r²SCAN predicts that tetragonal Li2Sn2Zn (I41/amd) has a states at Fermi level with spin-orbit coupling of 0.09 per eV per atom.

r²SCAN gives monoclinic Ag4Mg3Sn2 (C2/m) a unscreened plasma energy of free electrons of 5.03 eV, a least unscreened plasma energy over polarisations of 4.68 eV, a lowest plasmon of 10.91 eV, a plasmonic quality −ε1/ε2 at 633 nm of 0.26, a sunlight absorbed by an opaque piece of 35 % and a daylight through a 10 nm film of 18 %.

r²SCAN gives tetragonal In4Rh3Ru (P4/mmm) an electrons per atom (filled shells, In 5p) of 2.0 and a band centre from the Fermi level (filled shells, In 5p) of -4.05 eV.

r2SCAN shifted to the HSE06 gap gives SrMnSbF (P4/nmm) a computed onset above band gap of 0.10 eV, an onset of direct absorption at 10 per μm of 2.45 eV, a direct absorption at 589 nm of 4.1 per μm and an efficiency of an ideal solar cell 0.5 μm thick by direct absorption of 28.3 %.

r²SCAN predicts that CaAu4ZnAl2 (R-3m) has an interband ε2 (0.5 eV) of 63, an interband ε2 (0.75 eV) of 66, an interband ε2 (1 eV) of 45, an interband ε2 (1.25 eV) of 33, an interband ε2 (1.5 eV) of 21 and an interband ε2 (2 eV) of 15.

r2SCAN+U predicts that cubic Ba2MoO6U (Fm-3m) has a mean Bader charge (Ba) of 1.59 e, a mean Bader charge (U) of 2.73 e, a mean Bader charge (Mo) of 1.99 e and a mean Bader charge (O) of -1.32 e.

r²SCAN gives monoclinic AlGeMn (Cm) an absorption of a small sphere in water (400 to 700 nm) of 9.0 μm²/μm³ and an absorption of a small sphere in water (700 to 1350 nm) of 3.5 μm²/μm³.

HSE gives monoclinic Cu2O4Pt (C2/m) a computed least direct gap of 1.43 eV.